formula & case & theory & remark & k∥-conserving fraction of electron reflection & electron interband reflection coefficient \\
\hline
C54 TiSi2(001) with one adsorbed Ta atom per cell & 157 Å² surface cell, with a the shortest axis and c the longest & r²SCAN & not checked against measurements; the bare face reconstructs in this cell; includes a change of the whole surface's reconstruction & 0.30 & 0.54 \\
I4/mmm Pt2Si(112) roughened by 0.5 monolayer of its own atoms on random lattice sites & mean value from 2 model surfaces, 137 Å² per periodic surface cell & r²SCAN & not checked against measurements & 0.41 & 0.37 \\
CsCl-type IrAl(110) roughened by 0.5 monolayer of its own atoms on random lattice sites & mean of 2 samples, 101 Å² surface cell & r²SCAN & not checked against measurements; a wider cell would probably scatter more & 0.71 & 0.18 \\
Cl/Mo(100) (bcc) with one Cl adatom per cell & lateral cell area of 159 Å² & r²SCAN & not checked against measurements; the bare face reconstructs in this cell & 0.77 & 0.39 \\
fcc Ir(100) under a thin melt-quenched Ta layer & layer of 26 atoms per nm², mean of 2 samples, 118 Å² surface cell & r²SCAN & not checked against measurements; a learned potential made the layer; so thin a layer can crystallize, which makes the result depend on the cell; the samples are probably one ordered structure & 0.63 & 0.31 \\
bcc Mo(110) under a thin melt-quenched SiC layer & layer of 45 atoms per nm², mean of 2 samples, 112 Å² surface cell & r²SCAN & not checked against measurements; a learned potential made the layer & 0.33 & 0.44 \\
interface between CsCl-type RhAl(110) and a thin melt-quenched Ru overlayer & layer coverage 32 nm⁻², mean over 2 configurations, surface supercell area 100 Å² & r²SCAN & not checked against measurements; a learned potential made the layer; so thin a layer can crystallize, which makes the result depend on the cell; a wider cell would probably scatter more & 0.69 & 0.14 \\
Al$_2$O$_3$/Cu(100) interface with fcc Cu and a thin melt-quenched Al$_2$O$_3$ layer & layer coverage 49 nm⁻², mean over 2 configurations, surface supercell area 102 Å² & r²SCAN & not checked against measurements; a learned potential made the layer & 0.43 & 0.00 \\
F/CoSi$_2$(110) (fluorite structure, 1 adatom/cell) & lateral cell area of 120 Å² & r²SCAN & not checked against measurements; the bare face reconstructs in this cell & 0.64 & 0.37 \\
face-centred cubic copper (100) surface carrying one nitrogen adatom per surface cell & lateral cell area of 102 Å² & r²SCAN & not checked against measurements & 0.45 & 0.00 \\
H/Mo$_3$Si(100) (A15, Mo/Si termination, 1 adatom/cell) & lateral cell area of 95 Å² & r²SCAN & not checked against measurements & 0.81 & 0.42 \\
hcp Ru(11$\bar{2}$0) with a thin melt-quenched SiC overlayer & layer coverage 45 nm⁻², mean over 2 configurations, surface supercell area 80 Å² & r²SCAN & not checked against measurements; a learned potential made the layer & 0.50 & 0.58 \\
Pd/Si-terminated Fe2P-type Pd2Si(0001) with 8.3 O atoms per nm², deposited at random and annealed & mean of 2 samples, cut with its top layer 1.75 Å above the next (Pd/Si) layer, termination variant 1, 145 Å² surface cell & r²SCAN & not checked against measurements & 0.50 & 0.42 \\
CsCl-type RuSi(110) roughened by a half-monolayer strip of its own atoms between two straight steps & steps spaced roughly 12.4 Å apart, supercell area A = 72 Å² & r²SCAN & not checked against measurements & 0.62 & 0.20 \\
fcc Rh(111) with one adsorbed N atom per cell & 100 Å² surface cell & r²SCAN & not checked against measurements & 0.62 & 0.38 \\
Al-terminated θ-CuAl2(100) with one adsorbed H atom per cell & cut with its top layer 1.09 Å above the next (Al) layer, 115 Å² surface cell & r²SCAN & not checked against measurements; the bare face reconstructs in this cell & 0.70 & 0.26 \\
CsCl-type RhAl(110) with a flat, clean surface & 100 Å² surface cell & r²SCAN & not checked against measurements & 1 & 0.02 \\
MnP-type PtSi(010) + 1 adsorbed C atom per cell & lateral cell area of 134 Å² & r²SCAN & not checked against measurements & 0.53 & 0.40 \\
hcp Ru(0001) roughened by 0.25 monolayer of its own atoms on random lattice sites & mean value from 2 model surfaces, 101 Å² per periodic surface cell & r²SCAN & not checked against measurements & 0.34 & 0.51 \\
D022 Al3Ti(112) under a thin melt-quenched SiO2 layer & layer coverage 38 nm⁻², mean over 2 configurations, surface supercell area 110 Å² & r²SCAN & not checked against measurements; a learned potential made the layer & 0.32 & 0.37 \\
Si-terminated fluorite NiSi2(111) with one adsorbed H atom per cell & cut with its top layer 0.78 Å above the next (Ni) layer, 151 Å² surface cell & r²SCAN & not checked against measurements & 0.98 & 0.24 \\
L10 TiAl(111) with one adsorbed O atom per cell & lateral cell area of 111 Å² & r²SCAN & not checked against measurements & 0.70 & 0.04 \\
thin Ru layer, melted and quenched, on top of an fcc-Cu(100) surface & layer coverage 30 nm⁻², mean over 2 configurations, surface supercell area 102 Å² & r²SCAN & not checked against measurements; a learned potential made the layer; so thin a layer can crystallize, which makes the result depend on the cell & 0.15 & 0.00 \\
fcc Al(100) with one adsorbed N atom per cell & 128 Å² surface cell & r²SCAN & not checked against measurements & 0.51 & 0.06 \\